Calculations on Li$_2$TiSiO$_5$ (lithium titanium silicate) in P4/nmm with phonons at Γ and the response to a field (r2SCAN+U) yield an effective polar-mode energy E$_{po}$ of 38 meV.
With r2SCAN meta-GGA, we obtain for In$_2$BaAs$_2$ in P2/m (temperature: 600, carriers: electrons, doping: 19) an effective polar-mode energy E$_{po}$ of 19 meV and a longitudinal modulus used as AMSET input of 84 GPa.
With phonons at Γ and the response to a field (r2SCAN), we obtain for ordered PbTe$_{0.5}$S$_{0.5}$ in R$\bar{3}$m an effective polar-mode energy E$_{po}$ of 20 meV.
With phonons at Γ and the response to a field (r2SCAN+rVV10), we obtain for SnPbTe$_2$ in R$\bar{3}$m an effective polar-mode energy E$_{po}$ of 15 meV.
Calculations on SnSrBr$_4$ in C2/m with phonons at Γ and the response to a field (r2SCAN+rVV10) yield an effective polar-mode energy E$_{po}$ of 17 meV.
With r2SCAN meta-GGA, we obtain for BaZnAsF in P4/nmm (temperature: 300, carriers: electrons, doping: 19) an effective polar-mode energy E$_{po}$ of 28 meV and a longitudinal modulus used as AMSET input of 95 GPa.
With r2SCAN meta-GGA, we obtain for SrNaP in P$\bar{6}$2m (temperature: 300, carriers: electrons, doping: 19) an effective polar-mode energy E$_{po}$ of 32 meV and a longitudinal modulus used as AMSET input of 83 GPa.
With phonons at Γ and the response to a field (r2SCAN+rVV10), we obtain for Bi$_2$OSe$_2$ in P4/nmm an effective polar-mode energy E$_{po}$ of 21 meV.